DFT results

Formula & Symmetry & System & Theory & IP [eV] \\
\hline
AtBaH & P4/nmm, tetragonal & (100)-oriented surface, slab thickness = 14.2 Å & PBEsol & 4.34 \\
IrSSb & Pca2$_{1}$, orthorhombic & (100)-oriented surface, slab thickness = 9.0 Å & HSE06 & 5.20 \\
magnesium cadmium zinc telluride MgCdZnTe$_{3}$ & Imm2, orthorhombic & (100)-oriented surface, slab thickness = 8.9 Å & HSEsol+SOC & 5.78 \\
trirutile O$_{6}$Ta$_{2}$Zn & - & (001)-oriented surface, slab thickness = 9.2 Å & HSE06 & 8.93 \\
magnesium zinc oxide MgZnO$_{2}$ & Pna2$_{1}$, orthorhombic & (100)-oriented surface, slab thickness = 14.1 Å & PBEsol+D3 & 5.48 \\
Ba2ThCu2Se5 & C2/m & (010) surface, 8.4 Å film & HSEsol & 4.82 \\
aluminum bismuth selenide AlBiSe & P2$_{1}$/m, monoclinic & two-dimensional (2D) nanosheet, 2-layer-thick film & LDA & 4.63 \\
cadmium zinc sulfide CdZnS$_{2}$ & Pmc2$_{1}$, orthorhombic & (110)-oriented surface, slab thickness = 10.2 Å & PBEsol & 5.92 \\